Formula	Case	Method	Remark	Result
free-standing (011) slab of polar orthorhombic (Pca21) Hf$_{0.5}$Zr$_{0.5}$O$_{2}$ with 8 cation layers	polar axis c, Hf and Zr in alternate planes, with 1 × (3 O replaced by 2 N) on each face per 37 Å² cell	HSE06 on r2SCAN+rVV10 geometries	this method missed its lab check; the k-mesh can miss a band edge	ionisation energy (from the bulk band edge, polarization's positive face) 7.09 eV; ionisation energy (from the bulk band edge, polarization's negative face) 7.72 eV
M-phase (P21/c) ZrO$_{2}$ (011) film with 8 layers of metal ions and vacuum on both sides	5 H$_{2}$O(ads) per side per cell, cell area 38 Å²	r2SCAN+rVV10	not checked against measurements; some molecules are loosely bound and turn easily; sensitive to the arrangement of H; the k-mesh can miss a band edge	ionisation energy (mean of both faces) 5.96 eV; electron affinity (mean of both faces) 1.56 eV; computed band gap (counting any surface states) 4.41 eV
freestanding (101)-oriented rutile SnO$_{2}$ (P42/mnm) film 6 cation layers thick	under +2% biaxial strain, clean surfaces	r2SCAN+rVV10	the same calculation in HSE06 missed its lab check; the k-mesh can miss a band edge	ionisation energy (from the bulk band edge, mean of both faces) 7.67 eV
Pbcn HfO$_{2}$ (110) slab in vacuum (4 cation layers)	orientation given for a 4.9 × 5.7 × 5.2 Å bulk cell, each surface carrying 2 adsorbed H$_{2}$O per 39 Å²	one-shot HSE06 on r2SCAN+rVV10 orbitals and geometries	this method missed its lab check; sensitive to the arrangement of H; the k-mesh can miss a band edge	ionisation energy (from the bulk band edge, mean of both faces) 8.14 eV